compound	space group	theory	cohesive energy by AFQMC per volume [eV/Å³]
WBe₃N₄	Pmn2₁, orthorhombic	derived from r2SCAN and from AFQMC on cohesion (with the RPA's size correction)	0.65